Computed values

Q: What does r2SCAN+rVV10 give for a two-dimensional (2D) nanosheet of monoclinic InGaTe<sub>2</sub> (space group Pm, No. 6) (1 layer)?
A: The electron affinity is 3.87 eV.

Task: estimate the PW91 result for the (11-20) surface of trigonal GaAlP<sub>2</sub> (space group P3m1, No. 156) (9.7 Å film).
Answer: electron affinity 3.85 eV

Task: estimate the LDA result for the (100) surface of tetragonal ZrO<sub>2</sub> (zirconium oxide) (space group P4<sub>2</sub>/nmc, No. 137) (5.4 Å film).
Answer: electron affinity 2.52 eV
Measurements on ZrO2 (phase not stated) find an electron affinity of 2.5 eV.

Q: What does r2SCAN+D4 give for a two-dimensional (2D) nanosheet of orthorhombic Sb<sub>2</sub>Se<sub>3</sub> (antimony(III) selenide) (space group Pnma, No. 62) (1 layer)?
A: The electron affinity is 4.29 eV.
Experiment gives Sb2Se3 (Pnma) an electron affinity of 4.15 eV.

Q: What does PBE+D4 give for a two-dimensional (2D) nanosheet of trigonal BiAlS<sub>3</sub> (space group P3m1, No. 156) (2 layers) (remark: doubtful)?
A: The electron affinity is 3.64 eV.

Q: What does WC give for the (11-20) surface of trigonal InBPSb (space group P3m1, No. 156) (3.9 Å film)?
A: The electron affinity is 4.15 eV.

Task: estimate the PBEsol result for the (11-20) surface of MgZn3O4 (space group R3m) (8.1 Å film).
Answer: electron affinity 4.20 eV

Q: What does LDA give for a two-dimensional (2D) nanosheet of hexagonal MoSSe (space group P6<sub>3</sub>mc, No. 186) (1 layer) (remark: doubtful)?
A: The electron affinity is 3.65 eV.